Calculated properties

crystal & space group & theory & lowest optical phonon frequency at Γ (imaginary shown as negative) [cm⁻¹] \\
\hline
Hf$_{2}$Ni$_{2}$Ga & No. 127 & SevenNet-0 (machine-learned potential) & 53.16 \\
SrCaO$_{4}$ & No. 12 & DFT (PBEsol) & 81.02 \\
BiSbSeTe2 & R-3m & rVV10 & 17.84 \\
MoCoNi & No. 156 & MACE-MPA-0 (machine-learned potential) & 66.30 \\